* aqueous cleavage of the Si-O bond of Si(OSiH3)2(SiH3)-OSiH3 (a cluster model of silicon's native oxide) by water, in neat water with 3 additional explicit waters, associative route: PBE0-D3(BJ)/SMD//B3LYP-D4 (remark: this method missed its lab check) Gibbs energy of activation at 25 °C taken as the largest increase from the reactants or any preceding minimum 91.2 kJ/mol, log10 of the pseudo-first-order Eyring rate constant per bond in s⁻¹ at 25 °C in pure water -3.2